{"compound": "Ca₂OS", "space_group": "R-3m, no. 166", "method": "LAK", "electron band mass [m_0]": 0.51}
{"compound": "CdZn₃Si₂O₈", "space_group": "R-3m, no. 166", "method": "DFT-PBEsol", "electron band mass [m_0]": 0.29}
{"compound": "CsInSe", "space_group": "C2/m, no. 12", "method": "rMS-RPBEl", "electron band mass [m_0]": 0.54}
{"compound": "Li2CdSnTe4", "space_group": "I-42m", "method": "SOGGA11", "electron band mass [m_0]": 0.36}
{"compound": "half-Heusler TiIrAs", "space_group": "F-43m, no. 216", "method": "OFR2", "electron band mass [m_0]": 0.23}
{"compound": "In₄AlP₅", "space_group": "I-4m2, no. 119", "method": "DFT-PBEsol", "electron band mass [m_0]": 0.08}
{"compound": "Mg₂GeO₄", "space_group": "Fddd, no. 70", "method": "DFT-PBEsol", "electron band mass [m_0]": 0.33}
{"compound": "CdHgZn₂S₄", "space_group": "P3m1, no. 156", "method": "TM", "electron band mass [m_0]": 0.13}
{"compound": "RbCsZn2P2", "space_group": "P-3m1", "method": "r2SCAN+rVV10", "electron band mass [m_0]": 0.39}
{"compound": "NaMg₃ZnPAs₂", "space_group": "Pmm2, no. 25", "method": "DFT-r2SCAN", "electron band mass [m_0]": 0.40}
{"compound": "FrTl₂NbS₄", "space_group": "I-42m, no. 121", "method": "DFT-PBEsol", "remark": "doubtful", "electron band mass [m_0]": 1.15}
{"compound": "CsK₂Tl₃I₆", "space_group": "Cm, no. 8", "method": "SG4", "electron band mass [m_0]": 0.37}
{"compound": "Pb4GeSe3Te2", "space_group": "R3m", "method": "optB88-vdW", "electron band mass [m_0]": 0.15}
{"compound": "Sr₃STe₂", "space_group": "I4/mmm, no. 139", "method": "DFT-HSE06", "electron band mass [m_0]": 0.35}
{"compound": "CsNa₂ScP₂O₈", "space_group": "P-3m1, no. 164", "method": "DFT-r2SCAN", "electron band mass [m_0]": 1.15}
{"compound": "AuScO₂", "space_group": "R-3m, no. 166", "method": "DFT-HSE06", "remark": "doubtful", "electron band mass [m_0]": 0.37}
{"compound": "Na₂YBiTeSe₃", "space_group": "Pm, no. 6", "method": "r2SCAN+D3(BJ)-ATM", "remark": "doubtful", "electron band mass [m_0]": 0.29}
{"compound": "Fr₂CsH₃", "space_group": "I4/mmm, no. 139", "method": "TASK", "electron band mass [m_0]": 0.47}
{"compound": "ScYN₂", "space_group": "P4/nmm, no. 129", "method": "DFT-r2SCAN", "remark": "doubtful", "electron band mass [m_0]": 0.23}
{"compound": "LiMgSeCl", "space_group": "R3m", "method": "TASK", "electron band mass [m_0]": 0.35}
{"compound": "Ba₂BiI", "space_group": "R-3m, no. 166", "method": "DFT-r2SCAN", "electron band mass [m_0]": 0.40}
{"compound": "ZrP₂O₆F₂", "space_group": "P-3m1, no. 164", "method": "vdW-DF-cx", "electron band mass [m_0]": 0.97}
{"compound": "Rb₂CdO₂", "space_group": "Ibam, no. 72", "method": "AM05", "electron band mass [m_0]": 0.34}
{"compound": "Cs₄TeHI", "space_group": "I4mm, no. 107", "method": "PBEsol+D3(BJ)", "electron band mass [m_0]": 0.36}